DFT results

compound  space group  method  remark  formation energy [eV per atom]
ordered Sc₀.₈Al₀.₂N  No. 87  PET-OMat-S (machine-learned potential)  -  -1.8
ordered YTiGe₀.₅Si₀.₅  No. 99  SCAN  -  -0.7
Co2 Ga1 Mg3  No. 123  r2SCAN  doubtful: it relaxed to a cell whose proportions differ from the given one's by over 8%  0.1
NdTeF  Cmme  r2SCAN  doubtful: it includes the strain energy of another functional's geometry  -2.9